{"formula": "Hf4ZnGeC2", "sg": "P-6m2", "xc": "LDA", "remark": "doubtful: the average over energy may be far from the value at the Fermi level itself, and can even change the other way", "density of states N(E) averaged over approximately EF ± 0.2 eV [states/eV per atom]": 0.470}
{"formula": "TiPdAu", "sg": "I4mm", "case": "biaxially strained by -1.5% in the (110) plane", "xc": "HSE06", "density of states N(E) averaged over approximately EF ± 0.2 eV [states/eV per atom]": 0.330, "average electron speed at the Fermi level [10⁵ m/s]": 5.334, "elastic strain energy [meV atom⁻¹]": 8.597, "average in-plane normal stress (+ tensile, − compressive) [GPa]": -6.094}
{"formula": "SnGe4C", "sg": "I-4m2", "case": "at 1 GPa", "xc": "r²SCAN", "density of states N(E) averaged over approximately EF ± 0.2 eV [states/eV per atom]": 0.166}
{"formula": "MgPd5", "sg": "P-62m", "case": "lattice fixed to that of RuPd5", "xc": "HSE06", "density of states N(E) averaged over approximately EF ± 0.2 eV [states/eV per atom]": 0.704}
{"formula": "MoPt4", "sg": "I4/m", "case": "+1% biaxial strain parallel to (001), zero out-of-plane strain", "xc": "r²SCAN", "density of states N(E) averaged over approximately EF ± 0.2 eV [states/eV per atom]": 0.896, "elastic strain energy [meV atom⁻¹]": 5.758, "average in-plane normal stress (+ tensile, − compressive) [GPa]": 5.853}
{"formula": "ZrAuCd4", "sg": "P6/mmm", "xc": "PBEsol", "density of states N(E) averaged over approximately EF ± 0.2 eV [states/eV per atom]": 0.487}
{"formula": "ZrMoN2", "sg": "Pmmn", "case": "on the lattice of ZrTiN2", "xc": "LDA", "density of states N(E) averaged over approximately EF ± 0.2 eV [states/eV per atom]": 0.585}
{"formula": "MnNb2Rh3", "sg": "P4/mmm", "xc": "r2SCAN+rVV10", "remark": "not the ground state", "density of states N(E) averaged over approximately EF ± 0.2 eV [states/eV per atom]": 0.777, "electron spin polarization in an energy window around EF [%]": 11.69, "maximum spin magnetic moment on a single atom [μB]": 3.990}
{"formula": "Ni2AuGa", "sg": "P4/mmm", "case": "biaxially strained by -1.2% in the (001) plane", "xc": "HSE06", "density of states N(E) averaged over approximately EF ± 0.2 eV [states/eV per atom]": 0.184, "average electron speed at the Fermi level [10⁵ m/s]": 4.171, "elastic strain energy [meV atom⁻¹]": 2.450, "average in-plane normal stress (+ tensile, − compressive) [GPa]": -2.661}
{"formula": "RhPdZnGa", "sg": "F-43m", "xc": "LDA", "density of states N(E) averaged over approximately EF ± 0.2 eV [states/eV per atom]": 0.476, "average electron speed at the Fermi level [10⁵ m/s]": 5.025}
{"formula": "CrB-type ZrSi", "xc": "HSE06", "density of states N(E) averaged over approximately EF ± 0.2 eV [states/eV per atom]": 0.212}
{"formula": "BaCaCuGe", "sg": "R3m", "xc": "HSE06", "density of states N(E) averaged over approximately EF ± 0.2 eV [states/eV per atom]": 0.622, "average electron speed at the Fermi level [10⁵ m/s]": 3.468}
{"formula": "BaAu4ZnIn", "sg": "I-4m2", "xc": "LDA", "density of states N(E) averaged over approximately EF ± 0.2 eV [states/eV per atom]": 0.366}
{"formula": "VIr2Zn", "sg": "P4/mmm", "case": "biaxially strained by +1% in the (001) plane", "xc": "OFR2", "density of states N(E) averaged over approximately EF ± 0.2 eV [states/eV per atom]": 0.754, "average electron speed at the Fermi level [10⁵ m/s]": 4.803, "elastic strain energy [meV atom⁻¹]": 2.621, "average in-plane normal stress (+ tensile, − compressive) [GPa]": 2.804}
{"formula": "Sc4PSb3", "sg": "Cmmm", "xc": "r²SCAN", "density of states N(E) averaged over approximately EF ± 0.2 eV [states/eV per atom]": 0.142, "modulus of rigidity (Hill average) [GPa]": 45.09, "aggregate Young's modulus Y (VRH) [GPa]": 113.1, "Poisson's ratio (Voigt–Reuss–Hill average)": 0.254, "vL (polycrystal) [km s⁻¹]": 5.213, "transverse sound velocity vt of the polycrystalline aggregate [km s⁻¹]": 2.994}
{"formula": "TaZrCrRu", "sg": "P4mm", "xc": "r²SCAN", "density of states N(E) averaged over approximately EF ± 0.2 eV [states/eV per atom]": 0.529, "average electron speed at the Fermi level [10⁵ m/s]": 4.441, "electron spin polarization in an energy window around EF [%]": -57.15, "maximum spin magnetic moment on a single atom [μB]": 1.315}
{"formula": "NbTi3Sb2P2", "sg": "P3m1", "case": "+3% uniaxial strain along [0001], other dimensions held", "xc": "r²SCAN", "density of states N(E) averaged over approximately EF ± 0.2 eV [states/eV per atom]": 0.439, "elastic strain energy [meV atom⁻¹]": 10.19, "uniaxial tensile stress (negative in compression) [GPa]": 5.750}
{"formula": "WV2", "sg": "Fd-3m", "xc": "HSE06", "density of states N(E) averaged over approximately EF ± 0.2 eV [states/eV per atom]": 0.362}
{"formula": "V3Au", "sg": "Cmmm", "xc": "MS2", "density of states N(E) averaged over approximately EF ± 0.2 eV [states/eV per atom]": 1.095, "average electron speed at the Fermi level [10⁵ m/s]": 2.562}
{"formula": "TaSe2", "sg": "R-3m", "case": "biaxially strained by +2% in the (0001) plane", "xc": "revTPSS", "density of states N(E) averaged over approximately EF ± 0.2 eV [states/eV per atom]": 0.606, "average electron speed at the Fermi level [10⁵ m/s]": 4.521}
{"formula": "CoSn2", "sg": "I4/mcm", "case": "[110] axis strained uniaxially by -1.5%", "xc": "SG4", "density of states N(E) averaged over approximately EF ± 0.2 eV [states/eV per atom]": 0.485, "elastic strain energy [meV atom⁻¹]": 2.655, "uniaxial tensile stress (negative in compression) [GPa]": -3.059}
{"formula": "Ti4GaN2S", "sg": "P-6m2", "case": "on the lattice of Ti4GaC2S", "xc": "r2SCAN+rVV10", "density of states N(E) averaged over approximately EF ± 0.2 eV [states/eV per atom]": 0.526}
{"formula": "LiPtGa2", "sg": "Fm-3m", "case": "on the lattice of LiPtAl2", "xc": "LDA", "density of states N(E) averaged over approximately EF ± 0.2 eV [states/eV per atom]": 0.220, "average electron speed at the Fermi level [10⁵ m/s]": 10.83}
{"formula": "Hf4Fe", "sg": "I4/m", "case": "at a pressure of 6 GPa", "xc": "HSE06", "density of states N(E) averaged over approximately EF ± 0.2 eV [states/eV per atom]": 0.770, "maximum spin magnetic moment on a single atom [μB]": 1.662}